Computed values

compound & symmetry & functional & result \\
\hline
SrAu5 & P6/mmm & DFT (r2SCAN) & Sr-site V_zz 5.77 ×10²¹ V/m²; η_Q(Sr) 0.00; abs(C_Q) for Sr 42.6 MHz; highest nuclear quadrupole resonance frequency of strontium 7.09 MHz \\
Pt8NiMn2 & C2/m & DFT (r2SCAN) & ħω_p 2.71 eV; √⟨v_F²⟩ 2.27 ×10⁵ m/s; product of resistivity and mean free path 18.4 ×10⁻¹⁶ Ω m²; plasma frequency along the direction where it is lowest 2.45 eV; highest plasma frequency ω_p in any direction 2.88 eV; resistivity–mean free path product along the best axis 15.7 ×10⁻¹⁶ Ω m² \\